ordered Al0.5In1.5O3 in #148, R3 atomic arrangement with 12% mixed pairs by DFT-r2SCAN => energy relative to the R3 order with 50% unlike pairs 24.88 meV/atom
SnSb2O6 in R3, R3 order with 80% unlike pairs by DFT-r2SCAN => energy relative to the R3 order with 50% unlike pairs 0.000 meV/atom